{"compound": "Na6GaGe2", "space_group": "R-3m", "method": "r2SCAN+rVV10", "volumetric mass density [g/cc]": 2.62, "energy relative to competing phases [meV atom⁻¹]": 22, "cohesive energy (E_coh) [eV/atom]": 2.14, "D(E_F) [per eV per atom]": 0.22}
{"compound": "orthorhombic Ba1 Pd1 Zn3", "space_group": "Imma, orthorhombic", "method": "r²SCAN", "volumetric mass density [g/cc]": 6.51, "energy relative to competing phases [meV atom⁻¹]": 32, "cohesive energy (E_coh) [eV/atom]": 2.50, "D(E_F) [per eV per atom]": 0.54}
{"compound": "rhombohedral Al2 S4 Sr1", "space_group": "R3̄m, rhombohedral", "method": "r2SCAN+rVV10", "volumetric mass density [g/cc]": 2.75, "energy relative to competing phases [meV atom⁻¹]": 245, "cohesive energy (E_coh) [eV/atom]": 4.57}
{"compound": "trigonal Cu1 Tb1 Te2", "space_group": "P3m1, trigonal", "method": "r2SCANh", "volumetric mass density [g/cc]": 7.00, "energy relative to competing phases [meV atom⁻¹]": 19}
{"compound": "Cd4ZnSe5", "space_group": "R3m", "method": "r²SCAN", "volumetric mass density [g/cc]": 5.48, "energy relative to competing phases [meV atom⁻¹]": 18, "cohesive energy (E_coh) [eV/atom]": 2.60}
{"compound": "CuCo4InSe8", "space_group": "F-43m", "method": "r²SCAN", "volumetric mass density [g/cc]": 6.52, "energy relative to competing phases [meV atom⁻¹]": 29, "cohesive energy (E_coh) [eV/atom]": 3.63}
{"compound": "trigonal O6 Pa2 Pr1", "space_group": "P3̄m1, trigonal", "method": "r²SCAN", "volumetric mass density [g/cc]": 9.27, "energy relative to competing phases [meV atom⁻¹]": 3, "D(E_F) [per eV per atom]": 0.31}
{"compound": "Tb2IrZn", "space_group": "P21/m", "method": "r²SCAN", "volumetric mass density [g/cc]": 10.76, "energy relative to competing phases [meV atom⁻¹]": 11, "D(E_F) [per eV per atom]": 0.68}
{"compound": "orthorhombic Bi2 Ge1 O5", "space_group": "Cmc2₁, orthorhombic", "method": "r2SCAN+rVV10", "volumetric mass density [g/cc]": 8.26, "energy relative to competing phases [meV atom⁻¹]": -1, "cohesive energy (E_coh) [eV/atom]": 4.52}
{"compound": "orthorhombic Mn1 O5 Ra2 Ti1", "space_group": "Ima2, orthorhombic", "method": "r2SCAN+U", "volumetric mass density [g/cc]": 7.45, "energy relative to competing phases [meV atom⁻¹]": 73}
{"compound": "cubic C1 Hf3 In1", "space_group": "Pm3̄m, cubic", "method": "r²SCAN", "volumetric mass density [g/cc]": 12.07, "cohesive energy (E_coh) [eV/atom]": 6.36, "D(E_F) [per eV per atom]": 0.409}
{"compound": "Sc3MgAg4", "space_group": "Im-3m", "method": "r²SCAN", "volumetric mass density [g/cc]": 6.28, "energy relative to competing phases [meV atom⁻¹]": 37, "cohesive energy (E_coh) [eV/atom]": 3.38, "D(E_F) [per eV per atom]": 0.74}
{"compound": "trigonal O2 Pr2 Se1", "space_group": "P3̄m1, trigonal", "method": "r²SCAN", "volumetric mass density [g/cc]": 6.47, "energy relative to competing phases [meV atom⁻¹]": -120, "observed": "density = 6.65 g/cm³ (hexagonal)"}
{"compound": "monoclinic Ag2 P3", "space_group": "C2/m, monoclinic", "method": "r²SCAN", "volumetric mass density [g/cc]": 5.24, "energy relative to competing phases [meV atom⁻¹]": 14, "cohesive energy (E_coh) [eV/atom]": 3.21, "observed": "Ag2 P3 (phase not stated): density = 4.63 g/cm³ (293 K)"}
{"compound": "cubic ordered Mg₀.₇₅Hg₀.₂₅Te", "space_group": "P4̄3m, cubic", "method": "r²SCAN", "volumetric mass density [g/cc]": 4.77, "energy relative to competing phases [meV atom⁻¹]": 9, "cohesive energy (E_coh) [eV/atom]": 2.67}
{"compound": "trigonal S2 Sb4 Se5 Sn1", "space_group": "P3̄m1, trigonal", "method": "r2SCAN+rVV10", "volumetric mass density [g/cc]": 5.61, "cohesive energy (E_coh) [eV/atom]": 3.16}
{"compound": "delafossite LaCuO₂", "method": "r²SCAN", "volumetric mass density [g/cc]": 5.38, "energy relative to competing phases [meV atom⁻¹]": 19, "cohesive energy (E_coh) [eV/atom]": 5.87}
{"compound": "AlB2-type TaB2", "space_group": "P6/mmm", "method": "optB86b-vdW", "volumetric mass density [g/cc]": 12.23, "energy relative to competing phases [meV atom⁻¹]": 45, "D(E_F) [per eV per atom]": 0.33, "observed": "density = 12.6 g/cm³ (AlB2 type, X-ray density)"}
{"compound": "orthorhombic Pd2 Zn1", "space_group": "Pnma, orthorhombic", "method": "r²SCAN", "volumetric mass density [g/cc]": 10.73, "energy relative to competing phases [meV atom⁻¹]": -22, "cohesive energy (E_coh) [eV/atom]": 3.69, "D(E_F) [per eV per atom]": 0.23}
{"compound": "trigonal Mg1 P2 Zn2", "space_group": "P3̄m1, trigonal", "method": "r2SCAN+rVV10", "volumetric mass density [g/cc]": 4.22, "energy relative to competing phases [meV atom⁻¹]": -35, "cohesive energy (E_coh) [eV/atom]": 2.94}
{"compound": "monoclinic C1 N2 O1 Sr2", "space_group": "C2/c, monoclinic", "method": "rev-vdW-DF2", "volumetric mass density [g/cc]": 3.97, "energy relative to competing phases [meV atom⁻¹]": 58}
{"compound": "monoclinic Gd2 Ge1 O5", "space_group": "P2₁/c, monoclinic", "method": "r²SCAN", "volumetric mass density [g/cc]": 7.10, "energy relative to competing phases [meV atom⁻¹]": -5, "cohesive energy (E_coh) [eV/atom]": 6.36, "observed": "density = 7.07 g/cm³"}
{"compound": "hexagonal Ga12 O19 Sr1", "space_group": "P6₃mc, hexagonal", "method": "r²SCAN", "volumetric mass density [g/cc]": 6.14, "energy relative to competing phases [meV atom⁻¹]": -3, "cohesive energy (E_coh) [eV/atom]": 4.98}
{"compound": "VMoAs2", "space_group": "Pmc21", "method": "r²SCAN", "volumetric mass density [g/cc]": 7.71, "energy relative to competing phases [meV atom⁻¹]": 36, "cohesive energy (E_coh) [eV/atom]": 4.46, "D(E_F) [per eV per atom]": 0.37}
{"compound": "AgGa3As2Se2", "space_group": "P-4m2", "method": "r2SCAN+rVV10", "volumetric mass density [g/cc]": 5.51, "energy relative to competing phases [meV atom⁻¹]": 18, "cohesive energy (E_coh) [eV/atom]": 3.43}
{"compound": "monoclinic Au1 Ni1 Sb4", "space_group": "P2₁/c, monoclinic", "method": "r²SCAN", "volumetric mass density [g/cc]": 9.02, "energy relative to competing phases [meV atom⁻¹]": 11, "cohesive energy (E_coh) [eV/atom]": 3.16, "D(E_F) [per eV per atom]": 0.49}
{"compound": "tetragonal As1 Cu1 Ga2 S2", "space_group": "I4̄m2, tetragonal", "method": "r²SCAN", "volumetric mass density [g/cc]": 4.74, "energy relative to competing phases [meV atom⁻¹]": 39, "cohesive energy (E_coh) [eV/atom]": 3.65}
{"compound": "stannite Ag₂CdGeSe₄", "method": "r²SCAN", "volumetric mass density [g/cc]": 5.63, "energy relative to competing phases [meV atom⁻¹]": 9, "cohesive energy (E_coh) [eV/atom]": 2.97}
{"compound": "antiperovskite Er3TlC", "space_group": "Pm-3m", "method": "r²SCAN", "volumetric mass density [g/cc]": 10.58, "energy relative to competing phases [meV atom⁻¹]": -164, "D(E_F) [per eV per atom]": 0.05}
{"compound": "trigonal N3 Y2 Zr1", "space_group": "P3̄m1, trigonal", "method": "GGA-PBEsol", "volumetric mass density [g/cc]": 6.48, "energy relative to competing phases [meV atom⁻¹]": 6, "D(E_F) [per eV per atom]": 0.18}
{"compound": "rhombohedral ordered Ba₀.₈Sr₀.₂O", "space_group": "R3̄m, rhombohedral", "method": "r²SCAN", "volumetric mass density [g/cc]": 5.83, "energy relative to competing phases [meV atom⁻¹]": 15, "cohesive energy (E_coh) [eV/atom]": 5.20}
{"compound": "cubic Hf1 Re1", "space_group": "Pm3̄m, cubic", "method": "r²SCAN", "volumetric mass density [g/cc]": 17.45, "energy relative to competing phases [meV atom⁻¹]": 20, "cohesive energy (E_coh) [eV/atom]": 7.29, "D(E_F) [per eV per atom]": 0.66}